Simulation summary

[DFT (PBEsol)] germanium monophosphide (GeP), 2D form, ε_biax = +2.25% in plane: lowest zone-center optical phonon frequency (negative if imaginary) = 61.91 cm-1
[PBE+D3(BJ)] trigonal Se (P3221), +1.6% biaxial strain in the (10-10) plane, other dimensions held: lowest zone-center optical phonon frequency (negative if imaginary) = 119.5 cm-1
[SevenNet-l3i5 (machine-learned potential)] CaSc2SnO6 (#148): lowest zone-center optical phonon frequency (negative if imaginary) = 142.4 cm-1
[PBE+D3(BJ)] AgO4I (I-42m): lowest zone-center optical phonon frequency (negative if imaginary) = 74.51 cm-1
[r2SCAN meta-GGA] Hf2ZrS2Se4, sheet, +2.25% uniaxial strain in its plane, at right angles to a shortest lattice vector: lowest zone-center optical phonon frequency (negative if imaginary) = 53.30 cm-1
[DFT (PBEsol)] WSiC2 (#156): lowest zone-center optical phonon frequency (negative if imaginary) = 55.86 cm-1
[PET-OMAD-S (machine-learned potential)] Ge2PBr, sheet: lowest zone-center optical phonon frequency (negative if imaginary) = 41.77 cm-1
[MACE-MPA-0 (machine-learned potential)] YPbPS (#123), (001) biaxial strain, ε = -3%: lowest zone-center optical phonon frequency (negative if imaginary) = 49.47 cm-1